## OH-terminated amorphous SiO₂ (4.1 OH nm⁻²), Mo(CO)6 adsorbed on a full inhibitor layer of trimethoxy(propyl)silane (bound by Si(nPr)(OMe)3 + H* → SiC5H13O2* + CH4O; 2.8 per nm²), less one molecule per cell,, 1.45 nm² cell
optB88-vdW//r2SCAN+rVV10 results
remark: not checked against measurements; one patch of a glass that a learned potential made; the slab has a lower form
E_ads of the molecule (negative = bound): -0.93 eV